DFT results

crystal & space group & system & theory & remark & result \\
\hline
CdSnPSb & I2$_{1}$2$_{1}$2$_{1}$, #24 & vanadium atom occupying a tin lattice site, 1 in 8 & DFT-PBEsol & - & net spin moment of the cell 0.987 μB; largest spin moment on one atom 1.123 μB \\
ordered Cd$_{0.75}$Hg$_{0.25}$Te & P3m1, #156 & V$_{Cd}^{0}$ defect (site 3 of 3), 32-atom cell & optB86b-vdW & doubtful: the moment doesn't fit the electron count, so bands are partly filled on this k-mesh & net spin moment of the cell 0.556 μB; largest spin moment on one atom 0.062 μB \\
SnGeSi4N8 & I-4 & neutral Si-on-N antisite (next to 2 Si), 28-atom cell & AM05 & - & net spin moment of the cell 0.979 μB; largest spin moment on one atom 0.249 μB \\
ZnN$_{2}$H$_{4}$Te & P2$_{1}$, #4 & V$_{H}^{0}$ defect (site 3 of 4), 32-atom cell & Hartree-Fock & - & net spin moment of the cell 1 μB \\
wurtzite indium phosphide & - & Mn$_{In}$ defect, 1 in 18 & DFT-PBEsol & - & net spin moment of the cell 4 μB; largest spin moment on one atom 3.480 μB \\
MnGa$_{2}$SbO$_{8}$ & Cmmm, #65 & V$_{O}^{0}$ defect (next to 2 Ga and 1 Sb), 24-atom cell & DFT-HSE06 & - & net spin moment of the cell 6 μB; largest spin moment on one atom 2.758 μB \\
ordered In$_{0.125}$Ga$_{0.25}$Al$_{0.625}$As & Cm, #8 & V$_{Al}^{0}$ defect (site 2 of 5), 32-atom cell & DFT-PBEsol & doubtful & net spin moment of the cell 0.289 μB; largest spin moment on one atom 0.069 μB \\
V$_{2}$Te$_{9}$ & C2/c, #15 & F$_{i}^{0}$ defect, 44-atom cell & rVV10 & doubtful: the run may have ended in a false, metastable or unconverged electronic or spin state & net spin moment of the cell 3.006 μB \\